DFT results

rVV10 run on C5H5ClIAs in No. 11 finished: formation energy = -0.01 eV per atom
MACE-MPA-0 (machine-learned potential) run on AgInS2O8 in No. 12 finished: formation energy = -1.45 eV per atom